Calculated properties

BiSbSeTe2 [P2/m], sheet, 2 layers
functional: r2SCAN+D3(BJ)
ionization potential: 5.10 eV

(010) Na2CdCl4 surface [Pbam, No. 55], thickness t = 11.8 Å
functional: HSE06@PBE
ionization potential: 8.01 eV

orthorhombic tridymite (SiO2) [C222_1, No. 20], (110)-oriented surface, thickness t = 13.1 Å
functional: DFT-PBEsol
ionization potential: 6.46 eV
measured: SiO2 (amorphous): ionisation energy 9.4 eV

(010) Si2GeN4 surface [P2_1/m, No. 11], thickness t = 5.9 Å
functional: revPBE+D3(BJ)
ionization potential: 5.87 eV

(11-20) ordered Cd0.5Hg0.5Te surface [R3m, No. 160], thickness t = 9.4 Å
functional: DFT-r2SCAN
ionization potential: 5.34 eV

ordered Sn0.75Si0.25S2, neutral sulfur vacancy (V_S) (site 3 of 3) in a sheet, 24-atom supercell
functional: DFT (LDA)
remark: doubtful
ionization potential: 5.97 eV

(010) InGa2P2As surface [Imm2, No. 44], thickness t = 8.0 Å
functional: revTPSS
ionization potential: 4.95 eV

(10-10) wurtzite CdTe surface [P6_3mc, No. 186], thickness t = 4.0 Å
functional: PBE+D3(BJ)
ionization potential: 5.28 eV
measured: CdTe (F-43m): ionisation energy 5.8 eV

(110) CdSnP2 chalcopyrite surface, thickness t = 4.2 Å
functional: DFT-r2SCAN
ionization potential: 5.76 eV

(100) K2MgCl4 surface [I4/mmm, No. 139], thickness t = 7.4 Å
functional: HSE06@PBE
ionization potential: 7.05 eV

(010) ordered Sn0.5Si0.5O2 surface [Cmmm, No. 65], thickness t = 12.9 Å
functional: PBE+D3(BJ)
ionization potential: 7.24 eV

In2TeSe [R3m], sheet, 2 layers
functional: HSE06@PBE
remark: doubtful
ionization potential: 5.36 eV